Simulation summary

formula	space group	case	functional	remark	result
Mg$_2$Au$_9$	C2/m	-	PBEsol	-	elastic Debye temperature 193.7 K
HfCoGe	Pnma	-	PBEsol	-	formation energy -0.74 eV per atom
Ba$_2$Ag$_3$HgGa$_6$	P-6m2	-	PBEsol	-	formation energy -0.30 eV per atom
(11-20) NbV$_2$C$_2$ surface	R-3m	10.5 Å film	vdW-DF2	-	density of states within about 0.2 eV of the Fermi level 0.647 states/eV per atom
InGaF6	R-3	-	HSE06	-	calculated widest gap near the Fermi level 6.901 eV; calculated gap between filled and empty levels 6.901 eV
Li$_2$BaSiTe$_4$	I-42m	substitutional selenium impurity at the tellurium site, 1 in 16	SCAN0	-	calculated widest gap near the Fermi level 2.334 eV; calculated gap between filled and empty levels 2.334 eV
PdSe	P4$_2$/mmc	substitutional arsenic impurity at the selenium site, 2.78% As	r2SCAN	-	density of states within about 0.4 eV of the Fermi level 0.403 states/eV per atom
Ni$_4$CuSe$_8$	F-43m	-	r2SCAN	-	density of states within about 0.4 eV of the Fermi level 0.557 states/eV per atom
BaNi$_2$Si	P6$_3$/mmc	neutral nickel vacancy, 32-atom cell	r2SCAN	-	density of states within about 0.4 eV of the Fermi level 0.649 states/eV per atom
CsCoCl3	P63/mmc	Cu substituting for Co, 1 in 6	PBEsol	-	lattice constant a 7.130 Å; lattice constant c 5.791 Å; mean distance from the doped site to its 6 nearest neighbours 2.431 Å; change in volume per atom 0.215 %
(100) Pt$_2$AgZn$_2$ surface	P4/mbm	7.3 Å film	r2SCAN	-	mean distance to the nearest neighbour 2.589 Å; distance between the film's outermost nuclei 5.927 Å; shortest distance between two atoms 2.540 Å
Cu$_2$NiSnO$_4$	P2/m	substitutional magnesium impurity at the copper site (site 1 of 2), 1 in 8	r²SCANh	doubtful: the moment doesn't fit the electron count, so bands are partly filled on this k-mesh	calculated widest gap near the Fermi level 1.189 eV; calculated gap between filled and empty levels 0.000 eV; net spin moment of the cell 8 μB; largest spin moment on one atom 1.720 μB
In$_2$GaN$_3$	R3	neutral indium vacancy (site 1 of 2), 24-atom cell	vdW-DF-cx	-	calculated gap between filled and empty levels 0.000 eV
MgYAu$_4$Zn$_2$	-	(11-20)-oriented film, about 9 Å thick	PBEsol	-	density of states within about 0.2 eV of the Fermi level 0.459 states/eV per atom
Ba8Zn3HgO12	P1	-	r2SCAN	doubtful	hole mass (harmonic mean over directions) 2.152 m_e
Bi2LaAlO6	R3	-	PBEsol	-	energy of mixing from BiAlO3 and BiLaO3 in the R3c structure 106.6 meV/atom
BaMgAu	P-62m	-	HSE06	doubtful: it includes the strain energy of another functional's geometry	formation energy -0.52 eV per atom
BSi2P	I-42d	(110) surface, 12.3 Å film	HSE06	doubtful: the run may have ended in a false, metastable or unconverged electronic or spin state	work function 4.96 eV
Ge5Te6	C2/m	In substituting for Ge (site 2 of 3), 1 in 15	r²SCAN+rVV10	-	substitution energy -0.87 eV
Ca3TlN	Pm-3m	Cd_Ca, 1 in every 24 substituted	r2SCAN	doubtful	substitution energy 1.39 eV
B$_3$N$_2$P	C222	substitutional oxygen impurity at the nitrogen site (site 3 of 3), 1 in 8	PBEsol	doubtful	calculated widest gap near the Fermi level 0.624 eV
Tl$_5$InS$_4$	C2/m	-	r²SCAN+rVV10	-	calculated band gap 0.67 eV
Cs$_3$Ag$_2$Cl$_3$Br$_2$	Fmmm	substitutional tellurium impurity at the chlorine site (next to 6 Cs), 1 in 9	r2SCAN	doubtful	largest spin moment on one atom 0.812 μB
Mn$_2$FeGaC	P2/m	substitutional germanium impurity at the carbon site, 1 in 6	PBEsol	-	density of states within about 0.4 eV of the Fermi level 0.856 states/eV per atom; spin polarisation near the Fermi level -19.30 %; net spin moment of the cell 28.35 μB; largest spin moment on one atom 2.515 μB
Mg4In5Ga	P-1	neutral In vacancy (next to 1 Ga, 4 In and 7 Mg), 30-atom cell, from the pure elements	rMS-RPBEl	doubtful: it includes the strain energy of another functional's geometry	formation energy 0.69 eV
Sr$_2$CuNiGeSi	Pmm2	-	r2SCAN	-	calculated band gap 0.00 eV
NiAl$_8$	I4/mmm	neutral aluminum vacancy (next to 10 Al and 2 Ni), 27-atom cell, Ni-rich	r2SCAN	doubtful	formation energy 0.62 eV
(001) Pd$_4$Al surface	P2$_1$3	13.2 Å film	PET-MAD-S 1.6 (machine-learned potential)	-	surface energy 1.71 J/m²
(001) TaIrSi surface	Pnma	7.3 Å film	PBEsol	-	surface energy 3.09 J/m²
(001) Ca$_2$Ag$_3$In$_2$ surface	C2/m	13.1 Å film	PBEsol	-	work function 3.94 eV
La$_2$Pt$_3$SnSi$_4$	C222	substitutional lead impurity at the silicon site (site 2 of 3), 1 in 12	PBEsol	-	substitution energy 2.27 eV
InAlSe$_3$	-	substitutional arsenic impurity at the selenium site (next to 3 Al) in a sheet, 4.76% As	PBEsol	doubtful	work function 6.19 eV